Computed values

At the DFT-PBEsol level, the polar Pca2₁ phase of ZrO2 with 6.25 cat.% La and H on 3.12% of anion sites (fully relaxed (zero stress), one Zr30La2O62H2 SQS realization, single ferroelectric domain, Voigt axes 1 ∥ long lattice vector and 3 ∥ P counted from fluorite) (remark: not checked against measurements) shows a stiffness coefficient C44 of 79 GPa, a stiffness coefficient C55 of 76 GPa and a stiffness coefficient C66 of 107 GPa.
According to r²SCAN+rVV10, polar orthorhombic (Pca21) Hf0.5Zr0.5O2 with Ce on 6.25% of the cation sites ((111) film at +1% biaxial strain, one quasi-random Hf15Zr15Ce2O64 cell, single domain, axis 1 the long one and 3 along the polarization as counted from fluorite) (remark: not checked against measurements) has a stiffness coefficient C44 of 87 GPa, a stiffness coefficient C55 of 81 GPa and a stiffness coefficient C66 of 119 GPa.
According to DFT-HSE06, polar orthorhombic (Pca21) HfO2 with N on 3.12% of the anion sites and compensating vacancies on 1.56% of the O sites (stress-free, Hf32O61N2 cell, single domain, axis 1 the long one and 3 along the polarization as counted from fluorite) (remark: not checked against measurements) has a stiffness coefficient C44 of 94 GPa, a stiffness coefficient C55 of 88 GPa and a stiffness coefficient C66 of 126 GPa.
At the r²SCAN+rVV10 level, Te-substituted Pca2₁ HfO2, 3.12% of cation sites (fully relaxed (zero stress), one Hf31TeO64 SQS realization, single ferroelectric domain, Voigt axes 1 ∥ long lattice vector and 3 ∥ P counted from fluorite) (remark: not checked against measurements) shows a stiffness coefficient C44 of 98 GPa, a stiffness coefficient C55 of 99 GPa and a stiffness coefficient C66 of 137 GPa.
At the DFT-PBEsol level, Gd-doped polar orthorhombic Hf0.5Zr0.5O2 (Pca2₁) with Gd on 6.25% of cation sites and charge-compensating vacancies on 1.56% of O sites ((001) film, 0% biaxial strain, Hf15Zr15Gd2O63 SQS cell, single domain, axis 1 = long axis, axis 3 ∥ P (fluorite reference)) (remark: not checked against measurements) shows a stiffness coefficient C44 of 81 GPa, a stiffness coefficient C55 of 76 GPa and a stiffness coefficient C66 of 111 GPa.
According to DFT (LDA), polar orthorhombic (Pca21) HfO2 with Mg on 6.25% of the cation sites and compensating vacancies on 3.12% of the O sites ((111) film at 0% biaxial strain, one quasi-random Hf30Mg2O62 cell, single domain, axis 1 the long one and 3 along the polarization as counted from fluorite) (remark: not checked against measurements) has a stiffness coefficient C44 of 80 GPa, a stiffness coefficient C55 of 86 GPa and a stiffness coefficient C66 of 113 GPa.
According to DFT-r2SCAN, polar orthorhombic ZrO2 whose cation sites are 6.25% La and 6.25% Y, with 3.12% of the O sites vacant to compensate (fully relaxed (zero stress), one Zr28La2Y2O62 SQS realization, single ferroelectric domain, Voigt axes 1 ∥ long lattice vector and 3 ∥ P counted from fluorite) (remark: not checked against measurements; the polar phase is strongly distorted) has a stiffness coefficient C44 of 57 GPa, a stiffness coefficient C55 of 54 GPa and a stiffness coefficient C66 of 74 GPa.
According to r²SCAN+rVV10, polar orthorhombic (Pca2_1) HfO2, Ta on 12.5% of cation sites, compensating cation vacancies on 3.12% of cation sites (fully relaxed (zero stress), one Hf27Ta4O64 SQS realization, single ferroelectric domain, Voigt axes 1 ∥ long lattice vector and 3 ∥ P counted from fluorite) (remark: not checked against measurements) has a stiffness coefficient C44 of 90 GPa, a stiffness coefficient C55 of 94 GPa and a stiffness coefficient C66 of 134 GPa.
At the DFT-HSE06 level, ZrO2 (polar orthorhombic, No. 29) doped with Sc and Ta on 3.12% and 3.12% of the cation sites respectively (fully relaxed (zero stress), one Zr30ScTaO64 SQS realization, single ferroelectric domain, Voigt axes 1 ∥ long lattice vector and 3 ∥ P counted from fluorite) (remark: not checked against measurements) shows a stiffness coefficient C44 of 89 GPa, a stiffness coefficient C55 of 82 GPa and a stiffness coefficient C66 of 121 GPa.
At the DFT (LDA) level, polar orthorhombic Hf0.5Zr0.5O2 (S.G. 29, Pca21), 1.56% O site vacancies, uncompensated ((111) film, 0% biaxial strain, Hf16Zr16O63 SQS cell, single domain, axis 1 = long axis, axis 3 ∥ P (fluorite reference)) (remark: not checked against measurements) shows a stiffness coefficient C44 of 91 GPa, a stiffness coefficient C55 of 98 GPa and a stiffness coefficient C66 of 137 GPa.
At the DFT-PBEsol level, ZrO2 (polar orthorhombic, No. 29) doped with Y and Nb on 6.25% and 6.25% of the cation sites respectively (fully relaxed (zero stress), one Zr28Y2Nb2O64 SQS realization, single ferroelectric domain, Voigt axes 1 ∥ long lattice vector and 3 ∥ P counted from fluorite) (remark: not checked against measurements) shows a stiffness coefficient C44 of 79 GPa, a stiffness coefficient C55 of 81 GPa and a stiffness coefficient C66 of 116 GPa.
At the r²SCAN+rVV10 level, Nd-doped polar orthorhombic ZrO2 (Pca2₁) with Nd on 6.25% of cation sites and charge-compensating vacancies on 1.56% of O sites ((001) film, +2% biaxial strain, Zr30Nd2O63 SQS cell, single domain, axis 1 = long axis, axis 3 ∥ P (fluorite reference)) (remark: not checked against measurements) shows a stiffness coefficient C44 of 76 GPa, a stiffness coefficient C55 of 57 GPa and a stiffness coefficient C66 of 86 GPa.